- ScYSb$_2$ in P-3m1: PBEsol average DOS within approximately ±0.2 eV of the Fermi level 0.227 states/eV per atom, ⟨v$_F$⟩ 5.146 10⁵ m/s, Hill-averaged shear modulus G$_H$ 38.60 GPa, E$_{VRH}$ 97.34 GPa, elastic modulus C$_{11}$ 97.32 GPa, elastic modulus C$_{12}$ 46.50 GPa
- Zr$_3$Sc$_6$SO$_2$ in C2/m: MACE-MPA-0 (machine-learned potential) average volume per atom 19 Å³ per atom
- L12 Ir$_3$Nb, zinc substituting for iridium, sublattice concentration 1/24: r2SCAN+SOC average DOS within approximately ±0.4 eV of the Fermi level 0.409 states/eV per atom
- TlNbOBr4 in C2, sheet, 1 layer: r2SCAN+rVV10 electron affinity 5.5 eV
- Ag$_4$Mg$_6$Ba in P-6m2, indium substituting for magnesium (11-fold site), sublattice concentration 1/18: HSE06 average DOS within approximately ±0.4 eV of the Fermi level 0.466 states/eV per atom
- Au$_3$Yb$_5$ in I4/mcm: r²SCAN (remark: doubtful) average DOS within approximately ±0.4 eV of the Fermi level 6.463 states/eV per atom
- MgNi2In in P63/mmc, (10-10) surface, 3.7 Å film: HSE06 (remark: doubtful) work function 4.4 eV
- HgMgO$_2$ (001) in C2/c, thickness t = 5.3 Å: HSE06 theoretical minimum vertical band gap 4.133 eV